Simulation summary

L12 FeNi3 (space group Pm-3m) by revPBE+D3 -> C33 308 GPa, C44 155 GPa, C66 155 GPa; vs experimental value: C44 124 GPa (298 K)
fluorite UO2 by optB86b-vdW -> C33 386 GPa, C44 75.0 GPa, C66 75.0 GPa; vs experimental value: C44 64.1 GPa (cubic, single crystal, 298 K)
B1 PbSe by RPBE -> C33 100 GPa, C44 17.1 GPa, C66 17.1 GPa; vs experimental value: C44 15.91 GPa (298 K)
orthorhombic perovskite NdScO3 by PBE+D3 -> C33 279 GPa, C44 85.4 GPa, C66 101 GPa